r2SCAN+rVV10 gives Pb3Se4Sn (Cm) (remark: doubtful: it includes the strain energy of another functional's geometry) an E_f of -0.61 eV/atom.